Calculated properties

When Sr2SSe in P4/mmm (-2.25% biaxial strain parallel to (110)) is calculated with HSE06+BSE, the index of refraction at 589 nm (excitons included) is 2.472.

We ran HSE06+BSE on B1 magnesium selenide (under uniaxial strain of -4.5% in the [111] direction) and found that its index of refraction at 589 nm (excitons included) is 2.765. In experiments on unstrained MgSe (rock salt, Fm-3m), the refractive index is 2.44 (at 589 nm).

When 2H-silver aluminum oxide is calculated with HSE06+BSE, the index of refraction at 589 nm (excitons included) is 2.480.

We ran HSE06+BSE on BiGaO2S in P4mm and found that its index of refraction at 589 nm (excitons included) is 2.837.